Computed values

Task: estimate the vdW-DF-cx result for the Ag4NaCl5(100) surface (#139) (3.9 Å film).
Answer: E_vac − E_CBM 3.66 eV

Task: estimate the r2SCAN result for a neutral tin-on-silicon antisite defect (SnSi) (site 2 of 3) in Sn2Si3 (#119) (30-atom cell, Si-rich).
Answer: E_f -0.38 eV

Task: estimate the r2SCAN result for the CrB-type nickel monoboride(001) surface (8.9 Å film).
Answer: mean distance to the closest neighbouring atom 1.925 angstrom, vertical distance between the film's topmost and bottommost nuclei 7.297 angstrom and shortest interatomic distance 1.781 angstrom

Task: estimate the HSE06 result for the Co2RhHf3(101) surface (#123) (11.9 Å film) (remark: doubtful: it includes the strain energy of another functional's geometry).
Answer: specific surface energy 2.36 J/m^2

Q: What does HSE06 give for a cadmium atom occupying an indium lattice site (CdIn) in Al4InP5 (#119) (1 in 5)?
A: The substitution energy E_sub is 1.53 eV.

Q: What does MACE-MPA-0 (machine-learned potential) give for La3Li3Sb4 (I-43d)?
A: The E_form is -0.87 eV/atom.

Q: What does OFR2 give for a palladium atom occupying a silicon lattice site (PdSi) in Co3Si (#194) (1 in 6) (remark: doubtful: the cells may be in different spin or electronic states, so their differences needn't come from the stated change)?
A: The density of states N(E) averaged over approximately EF ± 0.4 eV is 1.158 states/eV per atom and the net spin magnetic moment per cell is 23.05 μ_B.

Task: estimate the HSE03 result for Nb substituting for Sc (9-fold site) in Sc5Si2Sb (Fmmm) (1 in 20).
Answer: density of states N(E) averaged over approximately EF ± 0.4 eV 0.865 states/eV per atom

Task: estimate the r2SCAN result for Sn substituting for Al in Sr2AlBiO6 (P21/c) (1 in 4).
Answer: unit-cell parameter a 5.704 angstrom, cell length b 5.691 angstrom, lattice constant c 9.852 angstrom, mean distance between the dopant and its 6 nearest neighbours 2.031 angstrom and lattice volume change on a per-atom basis 4.115 %

Task: estimate the r2SCAN result for HfZr3Ti4N8 (R3m).
Answer: density of states N(E) averaged over approximately EF ± 0.4 eV 0.375 states/eV per atom

Task: estimate the rev-vdW-DF2 result for a zirconium atom occupying an yttrium lattice site (ZrY) (5-fold site) in Y4C5 (#55) (1 in 16) (remark: doubtful: it includes the strain energy of another functional's geometry).
Answer: substitution energy E_sub -0.61 eV

Task: estimate the HISS result for the ZrYAs(100) surface (#139) (6.1 Å film).
Answer: density of states N(E) averaged over approximately EF ± 0.2 eV 0.865 states/eV per atom

Task: estimate the PBEsol result for the cubic lithium sulfide(110) surface (4.0 Å film).
Answer: specific surface energy 0.54 J/m^2

Task: estimate the PBEsol result for CuAu2Te4 (C2/m).
Answer: unit-cell parameter a 12.86 angstrom, cell length b 4.240 angstrom and lattice constant c 7.372 angstrom

Q: What does r2SCAN+rVV10 give for a hydrogen atom occupying an oxygen lattice site (HO) in magnesium orthosilicate (#227) (1 in 32)?
A: The net spin magnetic moment per cell is 1 μ_B and the maximum local spin moment is 0.046 μ_B.

Task: estimate the r2SCAN+SOC result for a neutral In vacancy in Sc10In3Sb3 (P-62m) (32-atom cell, from the pure elements).
Answer: E_f 2.79 eV

Task: estimate the PET-MAD-S 1.6 (machine-learned potential) result for the monoclinic sodium hexafluoroscandate(001) surface (16.2 Å film).
Answer: specific surface energy 0.55 J/m^2

Q: What does PBEsol give for the (110) surface of MnFe2Ga (Fm-3m) (6.0 Å film) (remark: not the ground state)?
A: The net magnetic moment μ is 1.10 μ_B/atom.

Q: What does r2SCAN give for the GaMg2(10-10) surface (#155) (6.2 Å film)?
A: The specific surface energy is 0.71 J/m^2.

Q: What does HSE06 give for the (110) surface of ZrPdAg (I4mm) (12.3 Å film)?
A: The computed band gap Eg is 0.00 eV.

Q: What does LDA give for CuCs2BrCl6 (#139) (remark: doubtful: it includes the strain energy of another functional's geometry)?
A: The E_form is -1.33 eV/atom.

Task: estimate the PET-MAD-S 1.6 (machine-learned potential) result for the platinum monoboride(100) surface (#139) (3.8 Å film).
Answer: specific surface energy 2.00 J/m^2

Task: estimate the optB86b-vdW result for neutral interstitial manganese (Mn_i) in Mn3Cs2Se4 (#72) (36-atom cell, from the pure elements) (remark: not the ground state; doubtful: it includes the strain energy of another functional's geometry).
Answer: E_f 1.08 eV

Task: estimate the HSE06 result for the SnSrRb2Te4(100) surface (#121) (13.0 Å film).
Answer: computed band gap Eg 2.13 eV